MACE-MPA-0 (machine-learned potential) predicts that Bi2RuAlO6 (R-3, No. 148) has a shear modulus (Hill average) of 46.91 GPa, a Young's modulus (Hill average) of 123.7 GPa, a Poisson's ratio (Hill average) of 0.318, a longitudinal speed of sound in a polycrystal of 4.460 km/s, a transverse speed of sound in a polycrystal of 2.304 km/s and an elastic Debye temperature of 334.9 K.

PET-OMat-S+D3(BJ) (machine-learned potential) predicts that Cd4SSeTe2 (P-42m, No. 111) has a shear modulus (Hill average) of 12.69 GPa, a Young's modulus (Hill average) of 34.89 GPa, an elastic constant C11 of 57.22 GPa, an elastic constant C12 of 42.36 GPa, an elastic constant C13 of 41.15 GPa and an elastic constant C33 of 55.13 GPa.

PET-OMat-S (machine-learned potential) gives Ti2Ta2Co5Ni (P4mm) a shear modulus (Hill average) of 64.66 GPa, a Young's modulus (Hill average) of 173.1 GPa, an elastic constant C11 of 230.9 GPa, an elastic constant C12 of 171.9 GPa, an elastic constant C13 of 132.9 GPa and an elastic constant C33 of 273.0 GPa.

SevenNet-l3i5 (machine-learned potential) predicts that CdCuO2 (R3m, No. 160) has a shear modulus (Hill average) of 14.54 GPa, a Young's modulus (Hill average) of 41.68 GPa, an elastic constant C11 of 132.9 GPa, an elastic constant C12 of 94.98 GPa, an elastic constant C13 of 79.92 GPa and an elastic constant C33 of 157.8 GPa.

rigid-ion Morse (force field) gives BaCaSn2O6 (P4/mmm, No. 123) a shear modulus (Hill average) of 89.58 GPa, a Young's modulus (Hill average) of 225.5 GPa, an elastic constant C11 of 283.1 GPa, an elastic constant C12 of 96.58 GPa, an elastic constant C13 of 89.29 GPa and an elastic constant C33 of 286.3 GPa.

GGA-PBEsol gives Lu4PN3 (Pm-3m, No. 221) (remark: doubtful) a shear modulus (Hill average) of 114.4 GPa, a Young's modulus (Hill average) of 268.6 GPa, an elastic constant C11 of 315.1 GPa, an elastic constant C12 of 48.20 GPa, an elastic constant C44 of 103.3 GPa and a Poisson's ratio (Hill average) of 0.174.

EAM (force field) gives ZrTa (Cmmm, No. 65) a shear modulus (Hill average) of 52.25 GPa, a Young's modulus (Hill average) of 140.2 GPa, a Poisson's ratio (Hill average) of 0.342, a longitudinal speed of sound in a polycrystal of 4.417 km/s, a transverse speed of sound in a polycrystal of 2.164 km/s and an elastic Debye temperature of 265.5 K.

MACE-MPA-0 (machine-learned potential) gives CdAl2O4 (cadmium aluminate) (R3m, No. 160) a shear modulus (Hill average) of 43.70 GPa, a Young's modulus (Hill average) of 118.8 GPa, an elastic constant C11 of 245.5 GPa, an elastic constant C12 of 139.5 GPa, an elastic constant C13 of 54.90 GPa and an elastic constant C33 of 279.2 GPa.

GGA-PBE predicts that Cd2AsI (P3m1, No. 156) has a shear modulus (Hill average) of 5.84 GPa, a Young's modulus (Hill average) of 15.60 GPa, an elastic constant C11 of 49.26 GPa, an elastic constant C12 of 27.94 GPa, an elastic constant C13 of 4.23 GPa and an elastic constant C33 of 12.91 GPa.

SevenNet-0 (machine-learned potential) gives ordered Cd0.25Zn0.75S (P-43m, No. 215) a shear modulus (Hill average) of 26.10 GPa, a Young's modulus (Hill average) of 69.24 GPa, an elastic constant C11 of 88.22 GPa, an elastic constant C12 of 55.48 GPa and an elastic constant C44 of 35.69 GPa.

PET-OMat-S+D3(BJ) (machine-learned potential) gives MgZrN2 (R-3m, No. 166) a shear modulus (Hill average) of 130.9 GPa, a Young's modulus (Hill average) of 318.1 GPa, an elastic constant C11 of 430.8 GPa, an elastic constant C12 of 99.53 GPa, an elastic constant C13 of 71.39 GPa and an elastic constant C33 of 339.5 GPa.

PET-OMat-S (machine-learned potential) predicts that FeCo3Ni3Ge (P4mm, No. 99) has a shear modulus (Hill average) of 79.40 GPa, a Young's modulus (Hill average) of 203.3 GPa, an elastic constant C11 of 219.9 GPa, an elastic constant C12 of 120.8 GPa, an elastic constant C13 of 124.3 GPa and an elastic constant C33 of 210.0 GPa.

PBEsol+D3 gives BiInSe2Te (R3m, No. 160) a shear modulus (Hill average) of 19.99 GPa, a Young's modulus (Hill average) of 53.41 GPa, an elastic constant C11 of 88.92 GPa, an elastic constant C12 of 42.22 GPa and an elastic constant C13 of 41.84 GPa.

SevenNet-0 (machine-learned potential) predicts that TiMo (Cmmm, No. 65) has a shear modulus (Hill average) of 35.51 GPa, a Young's modulus (Hill average) of 99.82 GPa, a Poisson's ratio (Hill average) of 0.405, a longitudinal speed of sound in a polycrystal of 5.478 km/s, a transverse speed of sound in a polycrystal of 2.185 km/s and an elastic Debye temperature of 292.1 K.

SevenNet-0 (machine-learned potential) predicts that ScInN2 (Cm) has a shear modulus (Hill average) of 42.53 GPa, a Young's modulus (Hill average) of 115.3 GPa, a Poisson's ratio (Hill average) of 0.355, a longitudinal speed of sound in a polycrystal of 6.091 km/s, a transverse speed of sound in a polycrystal of 2.886 km/s and an elastic Debye temperature of 389.7 K.

PET-OMat-S (machine-learned potential) predicts that Ag3CuNi2Sn2 (Amm2, No. 38) has a shear modulus (Hill average) of 26.79 GPa, a Young's modulus (Hill average) of 73.80 GPa, a Poisson's ratio (Hill average) of 0.378, a longitudinal speed of sound in a polycrystal of 3.805 km/s, a transverse speed of sound in a polycrystal of 1.687 km/s and an elastic Debye temperature of 223.2 K.

PET-OMat-S (machine-learned potential) gives Mg3SeTe2 (Immm) a shear modulus (Hill average) of 33.42 GPa, a Young's modulus (Hill average) of 81.84 GPa, a Poisson's ratio (Hill average) of 0.225, a longitudinal speed of sound in a polycrystal of 4.545 km/s, a transverse speed of sound in a polycrystal of 2.709 km/s and an elastic Debye temperature of 306.4 K.

SevenNet-l3i5 (machine-learned potential) predicts that W3CrO12 (P4/mmm, No. 123) has a shear modulus (Hill average) of 92.98 GPa, a Young's modulus (Hill average) of 233.4 GPa, an elastic constant C11 of 430.1 GPa, an elastic constant C12 of -11.58 GPa, an elastic constant C13 of 24.41 GPa and an elastic constant C33 of 505.0 GPa.

MACE-MPA-0 (machine-learned potential) predicts that Ni6BPb2 (P-62m, No. 189) has a shear modulus (Hill average) of 8.03 GPa, a Young's modulus (Hill average) of 23.45 GPa, an elastic constant C11 of 115.1 GPa, an elastic constant C12 of 114.2 GPa, an elastic constant C13 of 78.23 GPa and an elastic constant C33 of 122.6 GPa.

GGA-PBEsol predicts that ordered Cd0.5Zn0.5S (P3m1, No. 156) (same cell size and shape as CdZnSe2) has a shear modulus (Hill average) of 22.83 GPa, a Young's modulus (Hill average) of 55.82 GPa, an elastic constant C11 of 63.05 GPa, an elastic constant C12 of 20.38 GPa and an elastic constant C13 of 14.02 GPa.

MACE-MPA-0 (machine-learned potential) predicts that GeSiO4 (P-421m) has a shear modulus (Hill average) of 166.2 GPa, a Young's modulus (Hill average) of 406.3 GPa, an elastic constant C11 of 341.9 GPa, an elastic constant C12 of 157.2 GPa, an elastic constant C13 of 167.8 GPa and an elastic constant C33 of 591.7 GPa.

EAM (force field) predicts that W3Co2Ni (P-3m1, No. 164) has a shear modulus (Hill average) of 54.59 GPa, a Young's modulus (Hill average) of 149.4 GPa, an elastic constant C11 of 317.9 GPa, an elastic constant C12 of 141.6 GPa, an elastic constant C13 of 102.3 GPa and an elastic constant C33 of 376.6 GPa.

PET-OMat-S (machine-learned potential) predicts that RuNi3Si8 (Cmmm, No. 65) has a shear modulus (Hill average) of 39.06 GPa and a Young's modulus (Hill average) of 108.3 GPa.

PET-OMat-S (machine-learned potential) gives TlIn2P3 (I-4m2, No. 119) a shear modulus (Hill average) of 27.66 GPa, a Young's modulus (Hill average) of 70.83 GPa, an elastic constant C11 of 97.49 GPa, an elastic constant C12 of 22.34 GPa, an elastic constant C13 of 42.01 GPa and an elastic constant C33 of 75.71 GPa.